compound & space group & system & theory & remark & result \\
\hline
Sc$_{4}$Sb$_{2}$PSe & P4/mmm & on the lattice of Sc4As2PSe & DFT-PBEsol & - & bulk modulus 131 GPa \\
KFeTa$_{2}$O$_{6}$ & Fm$\bar{3}$m & - & r2SCAN+SOC & not the ground state & net moment 0.32 μB/atom \\
SrNiH$_{6}$ & R$\bar{3}$m & - & RPA@r2SCAN & - & energy of formation -0.22 eV/atom \\
HgIn$_{4}$P$_{4}$Te & R3m & - & DFT-HSE06 & - & volume 27.3 Å³/atom \\
H4MnO2F2 & C2/m & on the lattice of H4CuO2F2 & HSE12s & - & calculated band gap 5.25 eV \\
O3-type NaCoO$_{2}$ & - & +1% uniaxial strain along [1-100] & DFT-PBEsol & doubtful & mean electron mass 1.07 m_e \\
ZrPtNi$_{3}$Pd & Cm & Cm order with 42% unlike pairs & EAM (force field) & - & bulk modulus 183 GPa \\
CrReO6 & P4/mmm & - & WC & doubtful: it includes the strain energy of another functional's geometry & energy of formation -1.55 eV/atom \\
K$_{2}$Ti$_{4}$O$_{9}$ & C2/m & - & DFT-PBEsol & doubtful & hole mass (harmonic mean over directions) 4.725 m_e \\
FeNiSb & P$\bar{6}$2m & - & DFT-PBEsol & not the ground state & energy of formation 0.09 eV/atom \\
Cu9AuSn2 & P4/mmm & - & DFT-PBEsol & - & elastic constant C33 185.7 GPa; elastic constant C44 70.37 GPa; Poisson's ratio (Hill average) 0.337; longitudinal speed of sound in a polycrystal 4.536 km/s; transverse speed of sound in a polycrystal 2.249 km/s; elastic Debye temperature 315.8 K \\
C$_{10}$H$_{9}$ClN$_{2}$O & P$\bar{1}$ & - & rVV10 & doubtful: the cell isn't fully relaxed & energy of formation -0.17 eV/atom \\
Ag5Au2 & I4/mmm & -1% biaxial strain in the (100) plane & SevenNet-l3i5 (machine-learned potential) & - & volume 17.9 Å³/atom \\
Al4GaInSc6N12 & Cm & - & r2SCAN+rVV10 & doubtful: it includes the strain energy of another functional's geometry & energy of formation -1.55 eV/atom \\
Ba$_{2}$SiTeSe$_{3}$ & P2$_{1}$/m & - & DFT-HSE06 & - & calculated band gap 2.73 eV \\
Hf$_{5}$TaGeC$_{3}$ & P3m1 & - & DFT-PBEsol & - & energy of formation -0.58 eV/atom \\